{"formula": "amorphous 2:1:2 indium-gallium-zinc oxide", "case": "Ga atom (bonded to 4 O; 3.67 Å from the defect) at an O vacancy (charge 0; the missing O was bonded to 1 In, 1 Ga and 1 Zn; nearest metals Zn at 1.7 Å, In at 1.8 Å, Ga at 2.4 Å, Zn at 2.9 Å and In at 3.2 Å)", "xc": "r2SCAN meta-GGA", "remark": "not checked against measurements; a learned potential made the glass; with the core hole its sign may differ", "Ga 1s XPS binding energy shift (initial-state approximation) referenced to the mean of all Ga sites in the defect-free film [eV]": -0.14, "Ga 1s binding energy shift without final-state effects, relative to the same atom in the absence of the defect [eV]": 0.16}
{"formula": "pair of neutral Cl and Ca atoms in vacuum", "case": "lowest state found, E(AB) − E(A) − E(B)", "xc": "scalar-relativistic ωB97M-V", "remark": "not checked against measurements", "interaction energy at a separation of 0.45 Å [eV]": 1050.6, "interaction energy at a separation of 0.5 Å [eV]": 793.9, "interaction energy at a separation of 0.6 Å [eV]": 485.4, "interaction energy at a separation of 0.7 Å [eV]": 318.0, "interaction energy at a separation of 0.8 Å [eV]": 206.7, "interaction energy at a separation of 0.9 Å [eV]": 132.1}
{"formula": "amorphous 1:3:2 indium-gallium-zinc oxide", "case": "O atom (neighbours Ga at 1.81 Å (which has 3 O), Ga at 1.90 Å (4 O), Zn at 2.09 Å (4 O); 2.7 Å from the defect) at an O vacancy (charge +2; the missing O was bonded to 2 Ga and 1 Zn; nearest metals Ga at 2.3 Å, Zn at 2.7 Å, Ga at 3.2 Å, Ga at 3.4 Å and Zn at 3.5 Å), 1 eV line broadening, absolute energy scale set by the measured peak of ZnO", "xc": "LAK with a full core hole on r2SCAN geometries", "remark": "such values missed their lab check; a learned potential made the glass", "O K-edge XANES onset energy at σ = 0.25 Mb [eV]": 531.23, "intensity-weighted mean energy of the O K-edge absorption (528–548 eV) [eV]": 538.18, "X-ray absorption peak energy E_p (O K edge, 1st of 3 peaks) [eV]": 531.6, "O K-edge absorption peak energy (2nd of 3 peaks) [eV]": 535.3, "position of the 3rd of 3 oxygen K-edge X-ray absorption peaks [eV]": 545.0}
{"formula": "zinc-blende SiGe", "sg": "F-43m", "case": "Co migration by the interstitial mechanism, an ordered alloy, path: the lowest for long-range travel, charge +1", "xc": "r2SCAN meta-GGA", "remark": "a rival form or path lies close; not checked against measurements", "migration volume (positive if pressure raises the barrier) [Å3]": 4.0, "strain derivative of the migration barrier for biaxial strain in the (001) plane (tensile positive), minimum over orientations [meV/%]": -37, "strain derivative of the migration barrier for biaxial strain in the (001) plane (tensile positive), maximum over orientations [meV/%]": -21, "smallest signed change in migration barrier per unit tensile strain over all orientations, uniaxial stress along [110] [meV/%]": -28, "largest (most positive) strain coefficient of the migration energy among orientations, under uniaxial tension along [110] [meV/%]": -6}
{"formula": "monoclinic ZrO2", "sg": "P21/c", "case": "Rh on Zr's site", "xc": "r2SCAN meta-GGA", "remark": "the spin is unsure", "μ_Rh in the PAW sphere at defect charge state q = +4 [μB]": 1.29, "μ_Rh in the PAW sphere at defect charge state q = +2 [μB]": 1.42, "μ_Rh in the PAW sphere at defect charge state q = +1 [μB]": 1.15, "μ_Rh in the PAW sphere at defect charge state q = 0 [μB]": 0.73}
{"formula": "a free-standing (100) film of 6 cation layers cut from polar orthorhombic (Pca21) Hf0.5Zr0.5O2", "case": "polar axis c, Hf and Zr in alternate planes, with 1 × (O replaced by NH) on each face per 26 Å² cell", "xc": "r2SCAN+rVV10", "remark": "not checked against measurements", "cation Bader charge averaged over cation layer 1 (layer 1 at the positive polar face) [e]": 2.55, "cation Bader charge averaged over cation layer 2 (layer 1 at the positive polar face) [e]": 2.66, "cation Bader charge averaged over cation layer 3 (layer 1 at the positive polar face) [e]": 2.67, "cation Bader charge averaged over cation layer 4 (layer 1 at the positive polar face) [e]": 2.67, "cation Bader charge averaged over cation layer 5 (layer 1 at the positive polar face) [e]": 2.66, "cation Bader charge averaged over cation layer 6 (layer 1 at the positive polar face) [e]": 2.55}
{"formula": "gas-phase reaction cyclo[CH(SiCl3)CHCHCHCH] → cyclo[C(SiCl3)CHCHCHCH] + H", "xc": "CCSD(T)//PBE0-D3(BJ)", "remark": "not checked against measurements", "Δ_rH(298 K) [kJ/mol]": 349.0}
{"formula": "reaction cyclo[C(CH)CHCHCHCH]* → cyclo[CCHCHCHCH]* + CH* on Ni-terminated δ-Ni2Si(100) (axes b < a < c)", "xc": "rev-vdW-DF2", "C–C separation in the transition state of the bond undergoing scission [Å]": 2.00, "imaginary frequency of the transition state (magnitude, rigid slab) [cm-1]": 366, "net Bader charge of the adsorbate at the transition state [e]": -1.19, "zero-point energy correction to the forward activation energy [eV]": -0.10}